When Fe3RhPt6 in P21/m, #11 is calculated with DFT-r2SCAN, the Fermi-level DOS including spin-orbit effects is 0.66 per eV per atom and the cohesion energy calculated with SO coupling is 5.21 eV/atom.